Computed values

ZrSiO4 (P21) by DFT-PBE → Zr-site bond length averaged over the 4 nearest neighbours 2.030 angstrom
ZrGeSi4N8 (Pm) by DFT-PBEsol → Zr-site bond length averaged over the 4 nearest neighbours 2.002 angstrom
W3ZrSi5 (Cm) by DFT (r2SCAN) → Zr-site bond length averaged over the 4 nearest neighbours 2.595 angstrom
Zr2SiN4 (Cc) by DFT-PBE → Zr-site bond length averaged over the 4 nearest neighbours 2.156 angstrom
ZrSi2N4 (Pm) by DFT-PBEsol → Zr-site bond length averaged over the 4 nearest neighbours 2.030 angstrom
Zr3Si3N8 (Pm) by DFT-PBEsol → Zr-site bond length averaged over the 4 nearest neighbours 2.047 angstrom
ZrSi7C8 (Pm) by DFT (r2SCAN) → Zr-site bond length averaged over the 4 nearest neighbours 2.106 angstrom
HfZr2O6 (C2) by DFT-PBEsol → Zr-site bond length averaged over the 4 nearest neighbours 1.957 angstrom
ZrSiN2O (Cc) by DFT-PBEsol → Zr-site bond length averaged over the 4 nearest neighbours 2.070 angstrom
Sc2ZrSiO7 (Cm) by DFT-PBE → Zr-site bond length averaged over the 4 nearest neighbours 1.986 angstrom
ZrSnGe3SiN8 (Pm) by DFT-PBE → Zr-site bond length averaged over the 4 nearest neighbours 2.025 angstrom